DFT results

PET-MAD-S 1.6 (machine-learned potential) gives Al3PAsSb [P3m1] (P = 2 GPa) a min. optical phonon freq. at Γ (imag. as negative) of 57.10 cm⁻¹.
GGA-PBE gives a two-dimensional crystal of InBiPBr (+2% equibiaxial in-plane strain) a min. optical phonon freq. at Γ (imag. as negative) of 50.65 cm⁻¹.
GGA-PBEsol gives Cs2PdF6 [Fm-3m] (using the Rb2PdF6 cell parameters) a min. optical phonon freq. at Γ (imag. as negative) of 73.99 cm⁻¹.
MEAM (force field) predicts that Pt2Al3 [P-3m1] has a min. optical phonon freq. at Γ (imag. as negative) of 141.2 cm⁻¹.
SevenNet-l3i5 (machine-learned potential) gives SnZnTe2 [R-3m] a min. optical phonon freq. at Γ (imag. as negative) of -71.59 cm⁻¹.
GGA-PBEsol predicts that GeSiN2O [Cm] (-1.5% (100) biaxial strain) has a min. optical phonon freq. at Γ (imag. as negative) of 210.1 cm⁻¹, a direction-averaged optical dielectric constant of 3.742 and a polarization-averaged long-wavelength refractive index of 1.934.
MACE-MPA-0+D3(BJ) (machine-learned potential) gives B2NAs [P-4m2] (+1% biaxial strain in the (110) plane) (remark: doubtful: it relaxed to a cell whose proportions differ from the given one's by over 8%) a min. optical phonon freq. at Γ (imag. as negative) of 307.2 cm⁻¹.
GGA-PBEsol gives ordered RuGe0.25Si0.75 [R3] (+2.4% (11-20) biaxial strain) a min. optical phonon freq. at Γ (imag. as negative) of 141.4 cm⁻¹.